First-principles data

1. GaMnMg2LaP4 in P21/c, No. 14: r2SCAN+rVV10 magnetization M 0.00 μB per atom
2. Na7VO6 in P42/nnm: r2SCAN magnetization M 0.00 μB per atom
3. aluminum hafnium nitride (Al2Hf3N5) in I4/mmm, No. 139: r2SCAN magnetization M 0.00 μB per atom
4. Mg7Si2Sb2 in Cmm2, No. 35: r2SCAN magnetization M 0.00 μB per atom
5. sodium zinc aluminum nitride (NaZnAl2N3) in P21/c, No. 14: r2SCAN magnetization M 0.00 μB per atom
6. gallium tin antimonide (GaSn4Sb) in P63mc, No. 186: r2SCAN+rVV10 magnetization M 0.00 μB per atom
7. bismuth ruthenium oxide (Bi2RuO5) in C2/c, No. 15: r2SCAN+rVV10 magnetization M 0.00 μB per atom
8. Sn2WO7 in P21/c: r2SCAN+rVV10 magnetization M 0.00 μB per atom